Computed values

Formula, Space group, Case, Functional, Remark, Result
InGaZnO4, P2/m, "Ga on Zn's site next to interstitial O, Ga and Zn ordered in rows, charge -1, on the O site with 2 Ga at 1.89 to 1.90 Å and 2 Zn at 1.99 to 2.34 Å", r2SCAN, such values missed their lab check, "O 1s binding energy shift relative to defect-free bulk in the initial-state approximation (single atom 1.2 Å from the defect centre) -1.31 eV; O 1s binding energy shift relative to defect-free bulk in the initial-state approximation (single atom 1.3 Å from the defect centre) -2.07 eV; initial-state O 1s BE shift vs. pristine bulk (one atom at 2.5 Å from the defect center, lower-valued of 2 distinct environments there) -0.60 eV; initial-state chemical shift of the oxygen 1s binding energy, referenced to the perfect lattice, for the atom with the higher value of 2 distinct kinds lying 2.5 Å from the centre of the defect -0.04 eV; initial-state O 1s BE shift vs. pristine bulk (one atom at 2.8 Å from the defect center, lower-valued of 2 distinct environments there) -0.80 eV; initial-state chemical shift of the oxygen 1s binding energy, referenced to the perfect lattice, for the atom with the higher value of 2 distinct kinds lying 2.8 Å from the centre of the defect -0.30 eV"
bare Ru(0001) slab, -, "FC6H4NH2 adsorbed, 1.01 nm² cell, gas at 10 Pa", transition-state theory on optB88-vdW//r²SCAN+rVV10, not checked against measurements, "log10 of the equilibrium site occupancy (fraction of sites) by the intact molecule at 250 °C, neglecting reactions 0.0"
dissociation of Fe(CO)(NO)⁺ into Fe(NO) and CO⁺ in the gas phase, -, -, ωB97M-V//ωB97X-D3(BJ), not checked against measurements; a ground state's spin is unsure; spin-contaminated, 0 K dissociation energy 8.50 eV
bond cleavage in adsorbed SiClN(C(CH3)(NCH(CH3)2))(CH(CH3)2) yielding the adsorbates iPr-amd and SiCl on silicon-terminated NiSi2(111), -, "iPr-amd: N,N'-diisopropylacetamidinate", r²SCAN+rVV10//rev-vdW-DF2, "the same calculation in rev-vdW-DF2 missed its lab check; the barrier may be too low, as DFT didn't follow the whole path", transition-state energy relative to the adsorbed reactant 0.85 eV